Simulation summary

crystal  space group  case  functional  result
Zn<sub>2</sub>HgMgSe<sub>4</sub>  #160  -  r2SCAN  effective mass of electrons 0.10 m_e
PdNi<sub>5</sub>V<sub>2</sub>  #139  -  PET-OMat-S (machine-learned potential)  transverse acoustic velocity v<sub>T</sub> in polycrystalline form 3.151 km/s; Debye temperature Θ<sub>D</sub> from the average sound velocity 459.3 K
ZnCo<sub>4</sub>Sc  #216  under uniaxial strain of +1.5% in the [111] direction  r2SCAN  a-axis lattice constant 6.772 angstrom; ρ 7.402 g/cc; mean distance to the closest neighbouring atom 2.520 angstrom; shortest Zn–neighbor distance in the first coordination shell 2.794 angstrom; distance from Zn to its farthest first-shell neighbor 2.953 angstrom; average transverse strain -0.505 %
Au<sub>2</sub>RbCs<sub>3</sub>AsP  #6  -  PBEsol  lowest optical phonon frequency at Γ (imaginary shown as negative) 34.48 cm⁻¹